Compound	Case	Functional	Remark	Arrhenius activation energy E<sub>a</sub> with the adsorbed state as initial state, T = 250 °C [eV]	log10 k<sub>fwd</sub> (k<sub>fwd</sub> in s⁻¹, adsorbed reactant) at 250 °C
amorphous SiO2 with 4.1 OH per nm²	reaction O-H* + RuCp2 → O-Ru(C5H5)* + CpH (RuCp2 = bis(cyclopentadienyl)ruthenium), 1.45 nm² cell, gas at 10 Pa	transition-state theory on rev-vdW-DF2//r2SCAN+rVV10	this method missed its lab check on sticking probabilities; one patch of a glass that a learned potential made; the adsorbed and transition states count from slightly different forms of the surface; the reference surface relaxed to a lower form; the slab has a lower form	1.50	-2.6